Computed values

Crystal & Symmetry & Case & Theory & q_Bader(Ca) [e] & Ca magnetic moment [μB] & Relaxation volume [Å³] & Nearest Ca–Si separation [Å] & Nearest Ca–W separation [Å] \\
\hline
WSi2 & I4/mmm & calcium substituting for tungsten & DFT-r2SCAN & 1.07 & 0 & 12.3 & 2.69 & 3.21 \\